Computed values

1. bare Si(100) p(2×2) surface with tilted dimers, surface Si atom (bonded to 3 Si, and to Si of the adsorbate; 0.3 Å below the adsorbate-free surface's top heavy atom) beside reacted SiH(NMe2)3 (split into C4H13N2Si (on Si) and C2H6N (on Si)), θ = 0.85 nm⁻²: r2SCAN+rVV10 (remark: other products may be lower) shortest bond length Si-Si 2.34 Å, longest bond length Si-Si 2.41 Å, bond length Si-Si (to the adsorbate) 2.36 Å